Relaxed structures from a DFT study of a Ga vacancy near the interface of pseudomorphic Al0.5Ga0.5N on GaN(0001)

They can include metastable forms and reference structures, such as a clean host or a free molecule. Learned potentials proposed many of the starting structures, and made any amorphous part.

A periodic cell (Al40Ga119N160, charge -1, net moment 2 μB), relaxed in r2SCAN:
319
Lattice="12.7344 0 0 0 11.0283 0 0 0 25.6158" pbc="T T T"
N -0.001 1.838 0.735
N 3.17 1.842 0.684
N 6.373 1.843 0.71
N 9.552 1.838 0.685
N 1.587 4.594 0.687
N 4.776 4.597 0.732
N 7.961 4.596 0.685
N 11.145 4.596 0.73
N 3.182 7.348 0.734
N 6.366 7.348 0.685
N 9.554 7.354 0.734
N 12.731 7.35 0.689
N 1.59 10.108 0.737
N 4.771 10.097 0.676
N 7.962 10.109 0.73
N 11.14 10.107 0.689
Ga 1.594 0.92 1.35
Ga 4.773 0.915 1.306
Ga 7.961 0.924 1.336
Ga 11.135 0.915 1.337
Ga 0.004 3.678 1.35
Ga 3.179 3.676 1.335
Ga 6.374 3.676 1.337
Ga 9.546 3.673 1.334
Ga 1.585 6.429 1.338
Ga 4.781 6.436 1.347
Ga 7.954 6.43 1.334
Ga 11.146 6.435 1.349
Ga 3.188 9.19 1.345
Ga 6.362 9.187 1.328
Ga 9.554 9.194 1.349
Ga 12.726 9.185 1.34
N 1.592 0.919 3.307
N 4.772 0.918 3.283
N 7.96 0.921 3.3
N 11.14 0.917 3.3
N 0.001 3.677 3.308
N 3.181 3.676 3.298
N 6.369 3.677 3.3
N 9.549 3.675 3.298
N 1.588 6.431 3.301
N 4.777 6.434 3.306
N 7.957 6.432 3.298
N 11.143 6.433 3.308
N 3.184 9.19 3.305
N 6.364 9.189 3.295
N 9.552 9.191 3.307
N 12.731 9.188 3.302
Ga 3.187 1.837 3.928
Ga 6.364 1.836 3.921
Ga 9.549 1.838 3.931
Ga 12.732 1.837 3.931
Ga 1.592 4.595 3.935
Ga 4.776 4.594 3.927
Ga 7.958 4.595 3.931
Ga 11.14 4.594 3.932
Ga 0 7.352 3.936
Ga 3.182 7.351 3.93
Ga 6.367 7.354 3.932
Ga 9.549 7.352 3.93
Ga 1.591 10.108 3.93
Ga 4.776 10.112 3.926
Ga 7.956 10.11 3.926
Ga 11.142 10.109 3.936
N 3.184 1.838 5.889
N 6.365 1.838 5.885
N 9.55 1.838 5.891
N 12.733 1.838 5.891
N 1.591 4.595 5.893
N 4.774 4.595 5.888
N 7.958 4.595 5.891
N 11.141 4.595 5.892
N -0.001 7.352 5.894
N 3.182 7.352 5.89
N 6.367 7.353 5.891
N 9.549 7.352 5.891
N 1.59 10.109 5.891
N 4.774 10.11 5.888
N 7.957 10.11 5.888
N 11.142 10.109 5.894
Ga 1.591 0.919 6.523
Ga 4.775 0.919 6.521
Ga 7.956 0.919 6.521
Ga 11.141 0.92 6.524
Ga 3.184 3.676 6.522
Ga 6.366 3.675 6.521
Ga 9.549 3.676 6.523
Ga 12.733 3.676 6.525
Ga 1.591 6.433 6.525
Ga 4.774 6.433 6.522
Ga 7.958 6.433 6.523
Ga 11.14 6.433 6.525
Ga -0.001 9.191 6.525
Ga 3.183 9.191 6.522
Ga 6.366 9.191 6.521
Ga 9.548 9.19 6.523
N 1.59 0.919 8.482
N 4.774 0.92 8.478
N 7.957 0.919 8.48
N 11.141 0.92 8.48
N 3.182 3.676 8.479
N 6.365 3.676 8.48
N 9.549 3.677 8.48
N 12.733 3.676 8.483
N 1.591 6.434 8.481
N 4.774 6.433 8.481
N 7.958 6.434 8.479
N 11.141 6.433 8.483
N -0.001 9.191 8.481
N 3.182 9.191 8.481
N 6.366 9.191 8.478
N 9.549 9.19 8.482
Ga 3.184 1.839 9.114
Ga 6.365 1.838 9.116
Ga 9.55 1.839 9.115
Ga 12.732 1.838 9.118
Ga 1.592 4.596 9.116
Ga 4.773 4.595 9.117
Ga 7.958 4.596 9.115
Ga 11.14 4.595 9.118
Ga 0 7.353 9.116
Ga 3.181 7.352 9.117
Ga 6.367 7.354 9.114
Ga 9.548 7.352 9.118
Ga 1.59 10.109 9.118
Ga 4.775 10.111 9.114
Ga 7.956 10.109 9.117
Ga 11.142 10.11 9.115
N 3.184 1.84 11.068
N 6.363 1.838 11.072
N 9.551 1.84 11.068
N 12.73 1.837 11.075
N 1.593 4.597 11.069
N 4.771 4.595 11.073
N 7.96 4.597 11.068
N 11.139 4.594 11.075
N 0 7.354 11.069
N 3.18 7.352 11.074
N 6.368 7.354 11.067
N 9.547 7.351 11.075
N 1.588 10.109 11.075
N 4.776 10.111 11.067
N 7.955 10.109 11.073
N 11.143 10.111 11.069
Ga 1.592 0.921 11.706
Ga 4.772 0.919 11.716
Ga 7.958 0.921 11.706
Ga 11.139 0.919 11.717
Ga 0 3.678 11.707
Ga 3.181 3.676 11.717
Ga 6.367 3.678 11.706
Ga 9.547 3.676 11.717
Ga 1.589 6.433 11.717
Ga 4.776 6.435 11.705
Ga 7.955 6.433 11.717
Ga 11.142 6.435 11.707
Ga 3.184 9.192 11.706
Ga 6.364 9.19 11.716
Ga 9.55 9.192 11.706
Ga 12.73 9.19 11.716
N 1.623 0.939 13.656
N 4.743 0.903 13.676
N 7.989 0.939 13.653
N 11.11 0.902 13.679
N 0.03 3.696 13.656
N 3.152 3.659 13.68
N 6.398 3.696 13.654
N 9.518 3.659 13.679
N 1.559 6.417 13.679
N 7.926 6.417 13.679
N 4.806 6.454 13.653
N 11.173 6.452 13.657
N 3.215 9.21 13.654
N 6.335 9.174 13.677
N 9.581 9.21 13.655
N 12.701 9.173 13.679
Ga 0 1.84 14.28
Al 3.185 1.839 14.269
Ga 6.367 1.841 14.282
Al 9.548 1.839 14.268
Al 1.591 4.596 14.267
Ga 4.777 4.599 14.28
Al 7.957 4.597 14.269
Ga 11.142 4.596 14.282
Al -0.001 7.353 14.268
Ga 3.185 7.355 14.281
Al 6.366 7.355 14.268
Ga 9.55 7.355 14.282
Ga 1.592 10.111 14.278
Al 4.775 10.112 14.268
Ga 7.958 10.113 14.281
Al 11.141 10.11 14.267
N 3.153 1.819 16.159
N 9.516 1.821 16.158
N 0.028 1.857 16.232
N 6.396 1.858 16.23
N 1.557 4.578 16.158
N 4.806 4.618 16.231
N 7.926 4.578 16.158
N 11.171 4.612 16.236
N 6.333 7.337 16.157
N 12.7 7.333 16.159
N 3.212 7.372 16.232
N 9.579 7.371 16.234
N 1.619 10.127 16.228
N 4.742 10.094 16.155
N 7.988 10.129 16.23
N 11.108 10.091 16.158
Al 1.596 0.921 16.8
Ga 4.775 0.915 16.827
Al 7.959 0.925 16.814
Ga 11.131 0.916 16.812
Al 0.005 3.679 16.807
Ga 3.178 3.675 16.807
Al 6.371 3.679 16.814
Ga 9.538 3.672 16.816
Ga 1.585 6.431 16.814
Al 4.78 6.441 16.811
Ga 7.947 6.431 16.815
Al 11.145 6.437 16.807
Al 3.189 9.198 16.807
Ga 6.356 9.191 16.818
Al 9.552 9.196 16.807
Ga 12.725 9.187 16.811
N 1.625 0.935 18.686
N 7.995 0.939 18.691
N 0.036 3.693 18.698
N 6.4 3.707 18.691
N 4.809 6.465 18.699
N 11.176 6.451 18.697
N 3.21 9.215 18.688
N 9.586 9.211 18.695
N 4.747 0.904 18.773
N 11.111 0.9 18.765
N 3.156 3.663 18.756
N 9.517 3.658 18.77
N 1.558 6.413 18.767
N 7.926 6.421 18.765
N 6.336 9.18 18.761
N 12.699 9.169 18.766
Ga 0.012 1.836 19.341
Al 3.193 1.83 19.318
Al 9.537 1.831 19.346
Al 1.593 4.589 19.34
Ga 4.792 4.605 19.341
Al 7.947 4.595 19.348
Ga 11.149 4.596 19.343
Al 12.729 7.346 19.338
Ga 9.555 7.36 19.342
Ga 1.603 10.112 19.341
Ga 7.96 10.124 19.346
Al 11.135 10.106 19.339
Ga 6.367 1.844 19.423
Ga 3.192 7.369 19.351
Al 6.361 7.365 19.35
Al 4.764 10.119 19.39
N 9.55 1.813 21.234
N 2.954 1.924 21.174
N 1.554 4.57 21.231
N 7.948 4.618 21.235
N 6.346 7.331 21.237
N 12.693 7.324 21.23
N 4.714 9.928 21.208
N 11.109 10.084 21.231
N 0.027 1.846 21.302
N 6.555 1.963 21.284
N 4.815 4.63 21.3
N 11.18 4.61 21.303
N 3.19 7.344 21.308
N 9.594 7.381 21.301
N 1.607 10.111 21.303
N 7.998 10.131 21.302
Al 1.573 0.885 21.888
Al 7.948 0.939 21.859
Ga 11.134 0.907 21.869
Al 0.008 3.669 21.867
Ga 3.206 3.694 21.878
Al 6.392 3.678 21.859
Ga 9.534 3.665 21.859
Ga 1.576 6.419 21.869
Ga 7.957 6.446 21.869
Al 11.144 6.432 21.868
Al 4.785 6.451 21.864
Al 3.191 9.187 21.871
Ga 6.332 9.225 21.86
Al 9.55 9.2 21.868
Ga 12.718 9.174 21.867
N 1.617 0.93 23.775
N 8.011 0.935 23.768
N 11.112 0.894 23.834
N 0.036 3.691 23.767
N 3.148 3.668 23.832
N 6.41 3.72 23.768
N 9.519 3.655 23.828
N 1.548 6.408 23.834
N 7.933 6.42 23.835
N 4.811 6.458 23.768
N 11.178 6.452 23.767
N 3.202 9.195 23.775
N 6.343 9.165 23.832
N 9.589 9.211 23.768
N 12.695 9.165 23.832
N 4.737 0.901 24.022
Ga 6.389 1.854 24.33
Al 9.55 1.835 24.396
Ga 12.732 1.838 24.395
Al 3.153 1.853 24.388
Al 1.585 4.595 24.401
Ga 4.788 4.602 24.39
Al 7.962 4.6 24.396
Ga 11.146 4.595 24.387
Ga 3.184 7.346 24.39
Al 12.728 7.348 24.402
Al 6.369 7.352 24.394
Ga 9.557 7.359 24.392
Ga 1.595 10.102 24.398
Al 4.771 10.076 24.368
Ga 7.961 10.114 24.384
Al 11.138 10.105 24.402

A periodic cell (Al40Ga119N160, net moment 3 μB), relaxed in r2SCAN:
319
Lattice="12.7344 0 0 0 11.0283 0 0 0 25.6158" pbc="T T T"
N 3.172 1.842 0.681
N 6.373 1.843 0.721
N 9.549 1.838 0.686
N 12.732 1.84 0.733
N 1.586 4.596 0.686
N 4.775 4.598 0.734
N 7.958 4.596 0.686
N 11.143 4.597 0.73
N 6.365 7.349 0.686
N 3.183 7.351 0.733
N 9.552 7.354 0.732
N 12.73 7.352 0.687
N 1.59 10.11 0.737
N 4.772 10.099 0.681
N 7.961 10.11 0.735
N 11.139 10.108 0.687
Ga 4.768 0.917 1.32
Ga 11.135 0.916 1.344
Ga 3.175 3.676 1.341
Ga 6.372 3.68 1.35
Ga 9.545 3.674 1.342
Ga 1.583 6.43 1.344
Ga 7.953 6.431 1.343
Ga 6.362 9.186 1.341
Ga 12.726 9.187 1.345
Ga 1.593 0.923 1.354
Ga 7.963 0.924 1.351
Ga 0.003 3.68 1.355
Ga 4.779 6.438 1.356
Ga 11.146 6.436 1.355
Ga 3.186 9.192 1.354
Ga 9.556 9.193 1.357
N 1.591 0.921 3.307
N 4.772 0.919 3.288
N 7.959 0.921 3.305
N 11.139 0.918 3.302
N 0 3.678 3.308
N 3.18 3.676 3.299
N 6.368 3.678 3.305
N 9.548 3.676 3.3
N 1.588 6.433 3.302
N 4.776 6.435 3.309
N 7.956 6.433 3.301
N 11.143 6.434 3.308
N 3.184 9.191 3.307
N 6.364 9.189 3.3
N 9.551 9.191 3.309
N 12.73 9.189 3.302
Ga 3.185 1.838 3.935
Ga 6.363 1.837 3.931
Ga 9.549 1.839 3.939
Ga 12.732 1.838 3.936
Ga 1.591 4.596 3.94
Ga 4.773 4.595 3.934
Ga 7.958 4.596 3.938
Ga 11.14 4.595 3.937
Ga -0.001 7.353 3.941
Ga 3.181 7.352 3.936
Ga 6.367 7.353 3.94
Ga 9.549 7.352 3.937
Ga 1.589 10.109 3.935
Ga 4.775 10.113 3.935
Ga 7.956 10.11 3.935
Ga 11.142 10.11 3.941
N 3.183 1.839 5.892
N 6.365 1.838 5.89
N 9.549 1.839 5.895
N 12.733 1.839 5.893
N 1.591 4.596 5.895
N 4.774 4.595 5.892
N 7.958 4.596 5.894
N 11.141 4.595 5.894
N -0.001 7.353 5.896
N 3.182 7.353 5.893
N 6.366 7.353 5.895
N 9.549 7.352 5.894
N 1.59 10.11 5.893
N 4.774 10.111 5.892
N 7.957 10.11 5.892
N 11.142 10.11 5.896
Ga 1.591 0.92 6.527
Ga 4.774 0.92 6.526
Ga 7.956 0.92 6.526
Ga 11.141 0.92 6.528
Ga 3.183 3.676 6.527
Ga 6.365 3.676 6.526
Ga 9.549 3.677 6.528
Ga 12.733 3.676 6.528
Ga 1.591 6.434 6.528
Ga 4.774 6.433 6.527
Ga 7.958 6.434 6.528
Ga 11.141 6.433 6.528
Ga -0.001 9.191 6.528
Ga 3.182 9.191 6.527
Ga 6.366 9.192 6.527
Ga 9.549 9.191 6.528
N 1.59 0.92 8.485
N 4.774 0.92 8.482
N 7.957 0.92 8.485
N 11.141 0.92 8.483
N 3.182 3.677 8.482
N 6.365 3.676 8.484
N 9.55 3.677 8.483
N 12.733 3.677 8.486
N 1.591 6.434 8.483
N 4.774 6.434 8.485
N 7.958 6.434 8.483
N 11.141 6.434 8.486
N -0.001 9.191 8.484
N 3.182 9.191 8.485
N 6.366 9.191 8.482
N 9.549 9.191 8.486
Ga 3.184 1.839 9.116
Ga 6.365 1.838 9.119
Ga 9.55 1.839 9.117
Ga 12.732 1.838 9.119
Ga 1.592 4.596 9.117
Ga 4.773 4.595 9.118
Ga 7.959 4.596 9.116
Ga 11.14 4.595 9.12
Ga 0 7.353 9.117
Ga 3.181 7.352 9.119
Ga 6.367 7.354 9.116
Ga 9.548 7.352 9.119
Ga 1.59 10.109 9.119
Ga 4.775 10.111 9.116
Ga 7.956 10.109 9.119
Ga 11.142 10.111 9.117
N 3.185 1.84 11.071
N 6.364 1.838 11.077
N 9.552 1.84 11.072
N 12.731 1.837 11.077
N 1.593 4.597 11.072
N 4.772 4.594 11.077
N 7.96 4.597 11.072
N 11.139 4.594 11.078
N 0.001 7.354 11.072
N 3.18 7.352 11.077
N 6.368 7.354 11.071
N 9.547 7.351 11.077
N 1.588 10.109 11.077
N 4.777 10.111 11.071
N 7.956 10.109 11.077
N 11.144 10.111 11.071
Ga 1.592 0.921 11.704
Ga 4.772 0.919 11.714
Ga 7.959 0.921 11.704
Ga 11.14 0.918 11.715
Ga 0 3.678 11.705
Ga 3.18 3.676 11.715
Ga 6.368 3.678 11.704
Ga 9.548 3.676 11.715
Ga 1.589 6.433 11.715
Ga 4.776 6.435 11.703
Ga 7.956 6.433 11.715
Ga 11.143 6.435 11.705
Ga 3.184 9.192 11.704
Ga 6.364 9.19 11.714
Ga 9.551 9.192 11.704
Ga 12.731 9.19 11.715
N 1.623 0.939 13.657
N 4.744 0.902 13.681
N 7.99 0.939 13.657
N 11.111 0.902 13.681
N 0.031 3.696 13.658
N 3.152 3.659 13.681
N 6.399 3.696 13.657
N 9.52 3.659 13.681
N 1.56 6.416 13.681
N 7.928 6.416 13.681
N 4.806 6.454 13.656
N 11.174 6.452 13.659
N 3.215 9.21 13.657
N 6.335 9.173 13.681
N 9.583 9.209 13.657
N 12.702 9.172 13.681
Ga 0 1.84 14.275
Al 3.184 1.84 14.262
Ga 6.368 1.84 14.274
Al 9.551 1.84 14.262
Al 1.591 4.596 14.263
Ga 4.776 4.599 14.273
Al 7.96 4.597 14.263
Ga 11.144 4.596 14.277
Al 0 7.353 14.264
Ga 3.184 7.354 14.274
Al 6.367 7.353 14.262
Ga 9.552 7.354 14.276
Ga 1.592 10.111 14.273
Al 4.775 10.111 14.262
Ga 7.961 10.111 14.273
Al 11.143 10.11 14.263
N 3.152 1.82 16.158
N 9.519 1.821 16.157
N 0.029 1.857 16.233
N 6.397 1.857 16.232
N 1.558 4.577 16.158
N 4.805 4.617 16.23
N 7.927 4.578 16.157
N 11.172 4.612 16.235
N 6.334 7.334 16.157
N 12.701 7.333 16.159
N 3.213 7.371 16.232
N 9.581 7.37 16.234
N 1.62 10.127 16.229
N 4.742 10.092 16.158
N 7.991 10.127 16.229
N 11.11 10.091 16.158
Al 1.595 0.921 16.795
Ga 4.769 0.917 16.8
Al 7.965 0.922 16.795
Ga 11.135 0.915 16.804
Al 0.005 3.679 16.801
Ga 3.176 3.676 16.8
Al 6.371 3.683 16.796
Ga 9.542 3.672 16.805
Ga 1.584 6.429 16.805
Al 4.779 6.439 16.8
Ga 7.95 6.43 16.804
Al 11.147 6.436 16.8
Al 3.186 9.194 16.795
Ga 6.362 9.187 16.799
Al 9.556 9.194 16.799
Ga 12.726 9.186 16.804
N 1.628 0.936 18.686
N 7.996 0.937 18.685
N 0.037 3.695 18.696
N 6.399 3.703 18.686
N 4.809 6.461 18.695
N 11.177 6.452 18.694
N 3.215 9.215 18.686
N 9.587 9.21 18.693
N 4.748 0.905 18.768
N 11.111 0.9 18.763
N 3.156 3.663 18.755
N 9.517 3.658 18.765
N 1.56 6.415 18.764
N 7.926 6.418 18.763
N 6.34 9.177 18.754
N 12.702 9.171 18.764
Ga 0.012 1.839 19.336
Al 3.186 1.835 19.323
Ga 6.368 1.841 19.326
Al 9.545 1.834 19.332
Al 1.591 4.591 19.335
Ga 4.784 4.605 19.331
Al 7.952 4.594 19.332
Ga 11.151 4.597 19.336
Al 12.729 7.349 19.333
Ga 3.189 7.364 19.336
Al 6.362 7.357 19.334
Ga 9.559 7.357 19.333
Ga 1.599 10.115 19.334
Al 4.772 10.116 19.321
Ga 7.968 10.116 19.33
Al 11.139 10.107 19.332
N 9.529 1.816 21.226
N 2.983 1.913 21.181
N 6.595 1.973 21.234
N 1.553 4.58 21.228
N 7.931 4.592 21.227
N 6.339 7.333 21.229
N 12.694 7.33 21.226
N 4.737 9.898 21.18
N 11.106 10.086 21.226
N 0.021 1.851 21.298
N 4.805 4.631 21.296
N 11.175 4.611 21.298
N 3.201 7.366 21.299
N 9.587 7.371 21.296
N 1.61 10.121 21.298
N 8.001 10.122 21.295
Al 1.577 0.9 21.887
Al 7.995 0.899 21.883
Ga 11.137 0.908 21.87
Al 0.006 3.674 21.867
Ga 3.188 3.688 21.881
Al 6.367 3.724 21.882
Ga 9.541 3.67 21.865
Ga 1.574 6.426 21.869
Ga 7.958 6.439 21.869
Al 11.147 6.432 21.868
Al 4.776 6.452 21.868
Al 3.156 9.187 21.887
Ga 6.378 9.194 21.882
Al 9.561 9.188 21.869
Ga 12.717 9.179 21.869
N 1.615 0.935 23.772
N 8.004 0.934 23.768
N 11.106 0.897 23.829
N 0.034 3.696 23.764
N 3.145 3.67 23.831
N 6.402 3.711 23.767
N 9.515 3.655 23.826
N 1.551 6.414 23.828
N 7.928 6.415 23.828
N 4.81 6.458 23.765
N 11.177 6.453 23.763
N 3.207 9.205 23.772
N 6.341 9.164 23.831
N 9.587 9.21 23.764
N 12.696 9.169 23.829
N 4.741 0.901 23.99
Ga 6.382 1.849 24.365
Al 9.551 1.837 24.405
Ga 12.732 1.842 24.399
Al 3.159 1.85 24.386
Al 1.582 4.598 24.404
Ga 4.777 4.603 24.401
Al 7.96 4.597 24.405
Ga 11.146 4.598 24.393
Ga 3.183 7.35 24.399
Al 6.366 7.347 24.405
Ga 9.557 7.356 24.397
Al 12.727 7.351 24.405
Ga 1.591 10.111 24.405
Al 4.772 10.084 24.387
Ga 7.966 10.11 24.403
Al 11.138 10.107 24.405

A periodic cell (Al40Ga119N160, charge +1, net moment 4 μB), relaxed in r2SCAN:
319
Lattice="12.7344 0 0 0 11.0283 0 0 0 25.6158" pbc="T T T"
N -0.001 1.84 0.732
N 3.173 1.843 0.693
N 6.372 1.843 0.728
N 9.549 1.838 0.685
N 1.588 4.596 0.685
N 4.776 4.599 0.736
N 7.958 4.596 0.685
N 11.143 4.597 0.728
N 3.183 7.353 0.732
N 6.365 7.351 0.686
N 9.552 7.354 0.73
N 12.731 7.352 0.685
N 1.591 10.11 0.737
N 4.772 10.101 0.693
N 7.961 10.11 0.736
N 11.14 10.109 0.685
Ga 4.768 0.917 1.345
Ga 9.546 3.675 1.348
Ga 7.955 6.431 1.349
Ga 1.588 0.92 1.367
Ga 7.969 0.922 1.361
Ga 11.135 0.915 1.35
Ga 0.002 3.681 1.361
Ga 3.175 3.682 1.355
Ga 6.373 3.686 1.361
Ga 1.582 6.431 1.35
Ga 4.78 6.44 1.364
Ga 11.147 6.436 1.359
Ga 3.181 9.19 1.367
Ga 6.367 9.183 1.354
Ga 9.559 9.192 1.363
Ga 12.724 9.186 1.351
N 1.591 0.921 3.312
N 4.772 0.919 3.297
N 7.959 0.921 3.308
N 11.139 0.919 3.302
N 0 3.678 3.309
N 3.18 3.677 3.304
N 6.368 3.678 3.308
N 9.548 3.676 3.301
N 1.588 6.433 3.302
N 4.776 6.436 3.311
N 7.956 6.433 3.302
N 11.143 6.435 3.308
N 3.184 9.192 3.312
N 6.364 9.19 3.304
N 9.552 9.192 3.31
N 12.73 9.19 3.303
Ga 3.183 1.839 3.946
Ga 6.364 1.838 3.942
Ga 9.551 1.84 3.945
Ga 12.731 1.839 3.943
Ga 1.59 4.597 3.947
Ga 4.774 4.596 3.943
Ga 7.96 4.596 3.945
Ga 11.14 4.596 3.942
Ga -0.001 7.353 3.946
Ga 3.181 7.351 3.944
Ga 6.367 7.352 3.948
Ga 9.549 7.352 3.942
Ga 1.588 10.109 3.944
Ga 4.775 10.111 3.946
Ga 7.958 10.11 3.943
Ga 11.142 10.111 3.947
N 3.183 1.839 5.897
N 6.365 1.839 5.894
N 9.549 1.839 5.897
N 12.732 1.839 5.896
N 1.591 4.596 5.898
N 4.774 4.596 5.896
N 7.958 4.596 5.897
N 11.141 4.596 5.895
N -0.001 7.353 5.897
N 3.182 7.353 5.897
N 6.366 7.353 5.898
N 9.549 7.353 5.895
N 1.59 10.11 5.896
N 4.774 10.111 5.897
N 7.957 10.11 5.895
N 11.141 10.11 5.898
Ga 1.59 0.92 6.532
Ga 4.774 0.92 6.533
Ga 7.957 0.92 6.532
Ga 11.141 0.92 6.532
Ga 3.182 3.677 6.532
Ga 6.365 3.676 6.532
Ga 9.55 3.677 6.532
Ga 12.732 3.677 6.532
Ga 1.59 6.434 6.533
Ga 4.774 6.434 6.533
Ga 7.958 6.434 6.532
Ga 11.14 6.434 6.532
Ga 3.182 9.191 6.533
Ga 6.366 9.191 6.532
Ga 9.549 9.191 6.532
Ga 12.733 9.191 6.533
N 1.59 0.92 8.488
N 4.774 0.92 8.486
N 7.957 0.92 8.488
N 11.141 0.92 8.486
N 3.182 3.677 8.486
N 6.365 3.676 8.488
N 9.549 3.677 8.485
N 12.732 3.677 8.488
N 1.59 6.434 8.486
N 4.773 6.433 8.489
N 7.957 6.434 8.486
N 11.14 6.434 8.487
N 3.182 9.191 8.488
N 6.365 9.191 8.486
N 9.548 9.191 8.488
N 12.733 9.191 8.486
Ga 3.183 1.839 9.119
Ga 6.364 1.838 9.121
Ga 9.55 1.839 9.118
Ga 12.732 1.838 9.121
Ga 1.591 4.596 9.118
Ga 4.773 4.595 9.121
Ga 7.958 4.596 9.118
Ga 11.14 4.595 9.12
Ga -0.001 7.353 9.118
Ga 3.181 7.352 9.121
Ga 6.367 7.354 9.118
Ga 9.548 7.352 9.12
Ga 1.589 10.109 9.121
Ga 4.775 10.111 9.119
Ga 7.956 10.109 9.121
Ga 11.142 10.111 9.118
N 3.184 1.84 11.075
N 6.363 1.837 11.081
N 9.551 1.84 11.074
N 12.73 1.837 11.079
N 1.593 4.597 11.074
N 4.771 4.594 11.08
N 7.959 4.597 11.074
N 11.138 4.595 11.078
N 0 7.354 11.073
N 3.179 7.352 11.079
N 6.368 7.354 11.074
N 9.547 7.351 11.079
N 1.588 10.109 11.08
N 4.776 10.112 11.075
N 7.955 10.109 11.08
N 11.143 10.111 11.073
Ga 1.591 0.921 11.704
Ga 4.772 0.919 11.714
Ga 7.959 0.921 11.703
Ga 11.139 0.918 11.713
Ga -0.001 3.678 11.702
Ga 3.18 3.676 11.714
Ga 6.367 3.678 11.703
Ga 9.547 3.676 11.713
Ga 1.588 6.433 11.713
Ga 4.775 6.435 11.701
Ga 7.956 6.433 11.713
Ga 11.142 6.434 11.703
Ga 3.184 9.192 11.704
Ga 6.364 9.19 11.714
Ga 9.551 9.191 11.702
Ga 12.73 9.189 11.712
N 1.622 0.939 13.66
N 4.743 0.902 13.686
N 7.989 0.939 13.66
N 11.11 0.901 13.681
N 0.029 3.696 13.657
N 3.151 3.659 13.684
N 6.398 3.695 13.66
N 9.519 3.659 13.681
N 1.559 6.416 13.681
N 7.927 6.416 13.681
N 4.806 6.453 13.656
N 11.173 6.452 13.658
N 3.215 9.209 13.66
N 6.334 9.173 13.684
N 9.582 9.209 13.657
N 12.701 9.172 13.681
Al 3.183 1.839 14.259
Ga 6.368 1.84 14.269
Al 9.551 1.84 14.257
Ga 12.732 1.841 14.268
Al 1.589 4.597 14.256
Ga 4.776 4.599 14.266
Al 7.96 4.597 14.257
Ga 11.142 4.597 14.271
Ga 3.183 7.352 14.267
Al 6.367 7.352 14.256
Ga 9.551 7.354 14.27
Al 12.733 7.353 14.258
Ga 1.589 10.11 14.265
Al 4.775 10.11 14.259
Ga 7.961 10.11 14.266
Al 11.142 10.11 14.258
N 3.151 1.82 16.164
N 9.519 1.821 16.155
N 0.027 1.857 16.23
N 6.395 1.856 16.239
N 1.555 4.578 16.155
N 4.805 4.617 16.228
N 7.928 4.578 16.156
N 11.171 4.613 16.233
N 6.334 7.332 16.154
N 12.7 7.334 16.157
N 3.211 7.368 16.23
N 9.58 7.37 16.233
N 1.617 10.126 16.227
N 4.742 10.093 16.164
N 7.991 10.127 16.228
N 11.109 10.091 16.157
Al 1.588 0.919 16.781
Ga 4.768 0.917 16.786
Al 7.968 0.92 16.784
Ga 11.134 0.914 16.794
Al 0.002 3.679 16.792
Ga 3.174 3.683 16.784
Al 6.371 3.687 16.785
Ga 9.543 3.673 16.796
Ga 1.581 6.43 16.794
Al 4.779 6.439 16.791
Ga 7.952 6.43 16.794
Al 11.146 6.436 16.793
Al 3.179 9.19 16.781
Ga 6.367 9.183 16.784
Al 9.556 9.192 16.791
Ga 12.724 9.185 16.795
N 1.62 0.934 18.677
N 7.998 0.936 18.68
N 0.035 3.695 18.691
N 3.154 3.668 18.746
N 6.4 3.706 18.681
N 4.809 6.46 18.692
N 11.177 6.452 18.691
N 3.209 9.21 18.677
N 6.343 9.172 18.746
N 9.586 9.211 18.69
N 4.744 0.903 18.79
N 11.11 0.899 18.758
N 9.517 3.658 18.761
N 1.557 6.415 18.759
N 7.927 6.418 18.759
N 12.701 9.171 18.761
Ga 0.004 1.841 19.32
Al 3.17 1.844 19.276
Ga 6.38 1.848 19.291
Al 9.549 1.837 19.32
Al 1.586 4.594 19.321
Ga 4.783 4.606 19.319
Al 7.957 4.597 19.321
Ga 11.15 4.599 19.327
Al 12.727 7.349 19.324
Ga 3.185 7.357 19.321
Al 6.365 7.353 19.321
Ga 9.56 7.357 19.324
Ga 1.595 10.113 19.321
Al 4.771 10.097 19.276
Ga 7.97 10.114 19.319
Al 11.138 10.107 19.324
N 9.532 1.821 21.219
N 2.93 1.946 21.15
N 6.636 1.997 21.213
N 1.552 4.58 21.22
N 7.936 4.593 21.219
N 6.338 7.33 21.221
N 12.695 7.331 21.221
N 4.739 9.837 21.151
N 11.107 10.088 21.221
N 0.019 1.856 21.29
N 4.807 4.628 21.291
N 11.176 4.613 21.292
N 3.202 7.361 21.291
N 9.588 7.372 21.291
N 1.614 10.124 21.293
N 8 10.124 21.291
Al 1.543 0.892 21.89
Al 8.024 0.893 21.885
Ga 11.136 0.907 21.867
Al 0.001 3.678 21.865
Ga 3.183 3.72 21.886
Ga 9.549 3.675 21.864
Al 6.377 3.752 21.885
Ga 1.567 6.428 21.867
Ga 7.966 6.441 21.868
Al 11.147 6.433 21.865
Al 4.777 6.452 21.866
Al 3.132 9.163 21.89
Ga 6.403 9.174 21.887
Al 9.566 9.187 21.866
Ga 12.712 9.177 21.866
N 1.62 0.936 23.768
N 8.004 0.934 23.765
N 11.108 0.898 23.824
N 0.035 3.696 23.759
N 3.147 3.669 23.829
N 6.402 3.711 23.765
N 9.516 3.656 23.822
N 1.553 6.415 23.823
N 7.928 6.416 23.823
N 4.811 6.458 23.761
N 11.178 6.455 23.759
N 3.21 9.208 23.768
N 6.341 9.166 23.829
N 9.587 9.212 23.76
N 12.699 9.171 23.824
N 4.743 0.902 24.047
Al 9.556 1.841 24.41
Ga 12.728 1.847 24.404
Al 3.135 1.865 24.418
Ga 6.408 1.864 24.39
Al 1.578 4.601 24.409
Ga 4.779 4.606 24.411
Al 7.966 4.601 24.409
Ga 11.147 4.601 24.397
Ga 3.184 7.345 24.404
Al 6.369 7.342 24.41
Ga 9.56 7.357 24.4
Al 12.727 7.352 24.407
Ga 1.589 10.11 24.413
Al 4.772 10.056 24.418
Ga 7.971 10.108 24.412
Al 11.139 10.107 24.408
